Computed values

[DFT-r2SCAN] ZrHfNbN3 [P3m1]: formation energy from the elements = -1.66 eV/atom